the Hf-Au-Cu-In compound HfAuCuIn [F$\bar{4}$3m, No. 216] was studied in hybrid DFT (HSE06), where its energy of formation equals -0.32 eV per atom.
Within DFT (r2SCAN), YMn2Ga2 [P4/nmm] is found to have a calculated band gap of 0.00 eV.
alpha-iron ((110) in-plane biaxial strain of +2%) was studied in EAM (force field), where its energy relative to the unstrained cell equals 9.777 meV/atom and its mean in-plane stress, positive in tension equals 6.512 GPa.
Within DFT (r2SCAN), SnSeO$_{5}$ [C2/c, No. 15] (P = 1.5 GPa) is found to have a calculated smallest direct gap of 2.537 eV.
Ba2WGaO6 [Fm-3m] was studied in rSCAN, where its volume equals 12.9 Å³ per atom.
MgCdCoAs$_{2}$O$_{8}$ [P1, No. 1] was studied in AM05, where its net moment equals 0.23 μB per atom.
CsLiSe [Cmcm] was studied in DFT-PBEsol, where its volume equals 37.6 Å³ per atom.
the La-Ni-Ag-Ga compound La$_{4}$NiAg$_{2}$Ga [R$\bar{3}$m, No. 166] was studied in SevenNet-l3i5 (machine-learned potential) (remark: without LO-TO splitting), where its top optical phonon equals 106 cm⁻¹.